First-principles data

Q: What does r²SCAN+U+rVV10 give for CoSb₂O₃Cl₂ [#2]?
A: The electron mass within layers is 0.57 m_e, the electron density of states mass is 1.3 m_e, the effective density of conduction states at 300 K is 3.5e+19 per cm³, the distance to the next conduction band of its spin is 0.04 eV, the hole mass is 2.2 m_e and the hole mass within layers is 1.7 m_e.